HSE06-D3(BJ)//r2SCAN+rVV10 with a ωB97M-V cluster correction predicts that the etch step (*Si)GeCl3 + Cl(g) → *Si• + GeCl4(g) (Cl• breaking the last Ge-Si back bond, from the Ge side; once the site has reacted with 2 Cl2; Ge in place of the reacting Si atom) on Si(100)-(2×1), with one Cl on each dimer atom (1.18 nm² cell) (remark: not checked against measurements; includes the strain of a crowded layer; without the halogen atom's spin-orbit coupling) has an adsorption energy before reaction (negative if bound) of -0.22 eV.
RPBE//r2SCAN+rVV10 gives the reaction AsH3(g) → AsH2* + H* (dissociative adsorption; AsH2 goes to the Si atom and H to the Ge atom) at the two atoms of one dimer (bare Ge and bare Si) on clean Ge(001)-2×1 (2.56 nm² cell) (remark: not checked against measurements) an adsorption energy before reaction (negative if bound) of -0.31 eV and a reaction energy (from the separated reactants to the product) of -1.25 eV.
HSE06-D3(BJ)//r2SCAN+rVV10 predicts that the reaction O-SiPh(OMe)2* + H2O → O-Si(OH)(OMe)2* + C6H6 (co-reactant's ligand exchange; following O-H* + SiPh(OMe)3 → O-SiPh(OMe)2* + MeOH; the grafted Si is bonded to one O of the surface) on SiO$_2$(101) surface (α-cristobalite) bearing 4.9 OH/nm² as single silanols (1.63 nm² cell) (remark: not checked against measurements) has an adsorption energy before reaction (negative if bound) of -0.74 eV, a reaction energy (from the separated reactants to the separated products) of -0.72 eV, a reaction energy (from the separated reactants to the separated products, at the best site found) of -0.95 eV, a reaction energy (from the separated reactants to the adsorbed products, before desorption) of -1.12 eV and a desorption energy of the gaseous product of 0.41 eV.
rev-vdW-DF2//r2SCAN+rVV10 gives the reaction GaCl3(g) → GaCl2* + Cl* (dissociative adsorption; the two halves go to opposite ends of two neighbouring dimers) at whichever two nearby dimer atoms give the lowest path (bare Ge and bare Ge) on clean Ge(001)-(2×1) (2.56 nm² cell) (remark: not checked against measurements) an adsorption energy before reaction (negative if bound) of -1.98 eV and a reaction energy (from the separated reactants to the product, at the best site found) of -1.68 eV.